Computed values

[rev-vdW-DF2] reaction Rh(MeCp)(chd)* + O* → Rh(cyclo[CH2CHCHCHCHCH])(MeCp)* + OH* on Rh(111) precovered with 7.6 O per nm², 1.57 nm² cell, chd: 1,3-cyclohexadiene (remark: this method missed its lab check on clean surfaces' barriers; includes a transfer of charge that depends on the cell, and is probably overstated; the layer has a lower arrangement that the search missed; the layer rearranges into a higher form than its reference, and a lower one may exist; the search may have missed a lower arrangement of the layer): E_a relative to separately adsorbed reactants = 0.57 eV